Formula; Case; Method; Remark; O 1s BE shift vs. mean O BE of the defect-free film [eV]
amorphous ternary oxide containing indium and gallium in a mole ratio of 1 to 2; "O atom (of a hydroxyl; neighbours Ga at 2.00 Å (which has 5 O), Ga at 2.14 Å (6 O), In at 2.32 Å (5 O); H at 0.987 Å; 0.99 Å from the defect) at interstitial H (charge -1; as a hydroxyl; nearest metals Ga at 2.5 Å, Ga at 2.5 Å, Ga at 2.5 Å, Ga at 2.6 Å and In at 2.8 Å)"; r²SCAN ΔSCF; "a learned potential made the glass; metals trap two of the electrons, and in HSE06 such forms are almost never as stable as charge +1; includes a lasting rearrangement of the glass; without the cell's charged background, about 0.2 eV higher per unit of positive charge"; 0.61